DFT results

Calculations on Hf-site La (site 2 of 2) in HfSnO4 in Pmmm, No. 47 (1 of 4 replaced) with r2SCANh (remark: doubtful: the run may have ended in a false, metastable or unconverged electronic or spin state) yield a calculated widest DOS gap near the Fermi level EF of 2.856 eV, a total magnetic moment per cell of 0.250 Bohr magnetons and a largest local magnetic moment (spin contribution) of 0.034 Bohr magnetons.

With PBEsol, we obtain for Sn-site In in Ni6SnSe2 in Cm, No. 8 (1 of 4 replaced) a near-Fermi-level density of states (DOS, window half-width ≈ 0.4 eV) of 0.722 states/eV per atom.

With r2SCAN, we obtain for Sb-site W in Y4SbAsSe2 in P2/m, No. 10 (1 of 4 replaced) a near-Fermi-level density of states (DOS, window half-width ≈ 0.4 eV) of 0.412 states/eV per atom.

With PBEsol, we obtain for the (110) surface of Ta3Nb4Mn in P4/mmm (4.5 Å film) an E_surf of 2.50 J m⁻².

Calculations on a two-dimensional crystal of BiSbSeTe2 in Cm, No. 8 (1-layer-thick film) with r2SCAN+D3(BJ) yield a formation energy per atom of -0.21 eV per atom.

With SCAN+rVV10, we obtain for the Ga2Al3PAs4 (11-20) surface in R3m, No. 160 (slab thickness = 8.0 Å) a calculated electronic band gap of 1.38 eV.

Calculations on the VMo2 (010) surface in Cmcm, No. 63 (slab thickness = 13.0 Å) with HSE06 yield a vacuum work function of 4.57 eV.

With r2SCAN, we obtain for the (101) surface of Mg2Y3Sc in P4/mmm (7.0 Å film) a near-Fermi-level density of states (DOS, window half-width ≈ 0.2 eV) of 1.476 states/eV per atom.

Calculations on Np4SO3 in Pm-3m with HSE06 (remark: doubtful) yield a calculated electronic band gap of 0.00 eV.

With PBEsol, we obtain for Ir2Co5 in R-3m, No. 166 a near-Fermi-level density of states (DOS, window half-width ≈ 0.2 eV) of 1.292 states/eV per atom, a spin polarization near EF of -26.06 %, a shear modulus (VRH average) of 140.8 GPa, a VRH Young's modulus of 357.2 GPa, a C11 of 510.1 GPa and a C12 of 178.9 GPa.

With HSE06, we obtain for C15 TaCr2 a near-Fermi-level density of states (DOS, window half-width ≈ 0.4 eV) of 0.649 states/eV per atom.

Calculations on Sc substituting for Zr in ZrTiPd2Cu2In2 in P-4m2 (1 in 4) with PBEsol yield a near-Fermi-level density of states (DOS, window half-width ≈ 0.4 eV) of 0.491 states/eV per atom.

Calculations on the MgHf2Ni2 (100) surface in P4/mbm, No. 127 (slab thickness = 7.2 Å) with r2SCAN yield an avg. NN distance rNN of 2.563 Å, a z_max − z_min of the slab's atomic positions of 5.698 Å and a shortest nearest-neighbor distance of 2.512 Å.

With SCAN+rVV10, we obtain for LaYAuZn in P4mm, No. 99 (remark: doubtful: it includes the strain energy of another functional's geometry) a formation energy per atom of -0.73 eV per atom.

Calculations on Sr-site Lu in cubic antiperovskite Sr3SnO (8.33% Lu substitution) with HSE06 yield a calculated occupied-unoccupied gap of 0.000 eV.

Calculations on V5Sb4 in I4/m, No. 87 with HSE06 (remark: doubtful: it includes the strain energy of another functional's geometry) yield a formation energy per atom of -0.21 eV per atom.

Calculations on Nb-site W in Nb3Au in Pm-3n, No. 223 (1 of 24 replaced) with GAM yield a substitutional energy of 0.77 eV.

With SevenNet-0+D3(BJ) (machine-learned potential), we obtain for Cu2ZnSiO4 in C2/m, No. 12 a formation energy per atom of -1.49 eV per atom.

With PBEsol, we obtain for As substituting for Bi (site 1 of 2) in KNaMg2Bi2 in P4mm (1 in 8) a substitutional energy of -0.40 eV.

Calculations on neutral antisite Ru on the Cu sublattice in SrRuCuO5 in C2/c, No. 15 (relative to the pure elements, supercell of 32 atoms) with r2SCAN yield a formation energy of -1.49 eV.

With HSE12, we obtain for a (100) slab of LaIrSn3 (thickness: approx. 10 Å, indexing: ordered cell, substitution: Al for outermost Sn) a vacuum work function of 3.97 eV.

Calculations on TaAg4 in I4/m, No. 87 with optB86b-vdW yield a near-Fermi-level density of states (DOS, window half-width ≈ 0.4 eV) of 0.718 states/eV per atom.

Calculations on Ti4Ir3 in P6_3/m, No. 176 with LDA yield a near-Fermi-level density of states (DOS, window half-width ≈ 0.4 eV) of 0.710 states/eV per atom.

With HSE06, we obtain for the MgBiO3 (11-20) surface in R-3, No. 148 (slab thickness = 11.1 Å) an E_surf of 0.78 J m⁻².